HSE12 run on Ti₂NiPd in Cmmm, #65 finished: mean atomic volume = 14.2 Å³/atom
r2SCAN run on SnGeSi4 in P-3m1, neutral Ge interstitial, 36-atom cell, from the pure elements finished: defect formation energy = 3.22 eV
r2SCAN run on Mg₂SiGeO₆ in Cm, #8 finished: E_form = -2.49 eV/atom
r2SCAN run on WFe₄Zn in F-43m, #216 finished: lattice parameter along the a axis = 6.691 Å
BEEF-vdW run on Mg₃MnO₄(100) slab in I4/mmm, #139, slab thickness = 6.4 Å (remark: not the ground state) finished: ionization potential = 2.70 eV
r2SCAN run on In7AlP2As6 in Pmm2, Sb substituting for P (next to 4 In), 1 in 4 finished: energy of substitution = 0.60 eV
PET-OMat-S (machine-learned potential) run on Nb₂CrMn in Fm-3m, #225 finished: bulk modulus = 201 GPa
PBEsol run on CoNi₂Cu₂Al₅(110) slab in P4mm, #99, slab thickness = 6.1 Å finished: spin polarization around the Fermi energy = -5.64 %, largest on-site spin moment = 0.242 μB
PET-OMat-S (machine-learned potential) run on NiPt5Al2 in I4/mmm finished: bulk modulus = 207 GPa
PET-OMat-S (machine-learned potential) run on Ga2SiSe in I-42d, (110) surface, 8.0 Å film finished: surface energy = 0.59 J m-2
r2SCAN run on Fe₅Co₄Ni in P4/m, #83 finished: E_form = -0.18 eV/atom
PET-OMat-S (machine-learned potential) run on ZrNiGe(10-10) slab in P6₃mc, #186, slab thickness = 14.1 Å finished: surface energy = 2.04 J m-2
PBE0 run on W₃MoS₃Se₅ in P3m1, #156, P-for-Se substitution (P_Se) (site 1 of 5), 1-in-15 replacement finished: theoretical largest gap near E_F = 0.435 eV, theoretical E_LUMO − E_HOMO = 0.000 eV
r2SCAN run on SnGe₃ in C2/m, #12, neutral Sn-site vacancy (V_Sn) (next to 4 Ge), 32-atom simulation cell finished: average outward displacement of the defect's nearest neighbors = -0.327 Å, maximum host-atom displacement Δr_max = 0.407 Å
HISS run on Pt₅Ni₇(001) slab in C2/m, #12, slab thickness = 11.0 Å (remark: doubtful: the cells may be in different spin or electronic states, so their differences needn't come from the stated change) finished: E_vac − E_F = 4.77 eV
HSE06 run on MgPt2Si2 in C2/m, neutral Pt-on-Mg antisite, 30-atom cell finished: D(E) averaged from about 0.4 eV below to about 0.4 eV above E_F = 0.238 states/eV per atom
r2SCAN run on Ca₆TaO₈ in Fm-3m, #225, Sb-for-Ca substitution (Sb_Ca), doped with 16.7% antimony finished: average distance from the dopant site to its 6 nearest neighbors = 2.680 Å, change in average atomic volume = 9.808 %
MN15 run on LiCaUF8 in I-4 (remark: doubtful) finished: theoretical largest gap near E_F = 6.247 eV
LDA run on Co4Ni5 in I4/mmm, (100) surface, 3.7 Å film finished: E_vac − E_F = 4.53 eV
r2SCAN run on V5RuFe4 in P4/mmm (remark: doubtful) finished: mean atomic volume = 12.7 Å³/atom
PBEsol run on AgCdHgAlTe₄ in I-4, #82 finished: mean atomic volume = 32.1 Å³/atom
TM run on InSiS₃ in P-31m, #162, Al-for-Si substitution (Al_Si), 1-in-6 replacement finished: total spin moment m_s of the cell = 0.999 μB, largest on-site spin moment = 0.135 μB
HSE06 run on GaAlB2P4 in Cm, (010) surface, 7.0 Å film finished: electron affinity (EA) = 4.53 eV
r2SCAN run on D024 TiPd₃, Sb-for-Ti substitution (Sb_Ti) (site 2 of 2), 1-in-12 replacement finished: lattice parameter along the a axis = 5.524 Å, unit-cell edge length c = 9.009 Å, average distance from the dopant site to its 12 nearest neighbors = 2.816 Å, change in average atomic volume = 0.853 %
r2SCAN run on MgNi₆As₂P₂ in Amm2, #38 finished: D(E) averaged from about 0.4 eV below to about 0.4 eV above E_F = 0.523 states/eV per atom, ΔE_mix vs. P-6m2 MgNi₆As₄ and P-6m2 MgNi₆P₄ = -6.258 meV/atom
r2SCAN run on MgRh₂Si(110) slab in Fm-3m, #225, slab thickness = 6.3 Å finished: theoretical band-gap energy = 0.00 eV
r2SCAN run on η-AuSn₄(100) slab in Ccce, #68, slab thickness = 13.1 Å finished: surface energy = 0.53 J m-2
PBEsol run on MoRh₈ in I4/mmm, #139 finished: D(E) averaged from about 0.4 eV below to about 0.4 eV above E_F = 1.014 states/eV per atom
vdW-DF2 run on Ni₄Au₃(100) slab in I4/mmm, #139, slab thickness = 5.5 Å finished: E_vac − E_F = 4.79 eV
SCAN+rVV10 run on CrPd₁₄Ag in P4/mmm, #123, neutral Pd-site vacancy (V_Pd) (site 1 of 5), 32-atom simulation cell (remark: doubtful) finished: total spin moment m_s of the cell = 0.608 μB
MACE-MPA-0 (machine-learned potential) run on Fe₃PtNi₄ in R-3m, #166, neutral Pt-on-Fe antisite (Pt_Fe), 32 atoms per supercell, pure elements as reference finished: defect formation energy = -0.23 eV
PET-OMat-S (machine-learned potential) run on Ti₂NbWCu₂ in P4mm, #99 finished: bulk modulus = 154 GPa